First-principles data

otherwise H-covered Si(110), reaction SiHCl3(g) → SiHCl2* + Cl* (dissociative adsorption) at two top atoms that face each other across a trough (bare Si and bare Si), 1.25 nm² cell / r2SCAN+rVV10 / Si-Si distance at the transition state (a bond that the reaction forms) 3.36 Å / Cl-Si distance at the transition state (a bond that the reaction forms) 2.47 Å / Si-Cl distance at the transition state (a bond that the reaction breaks) 2.15 Å / lower bound on the transition state's imaginary frequency 53 cm-1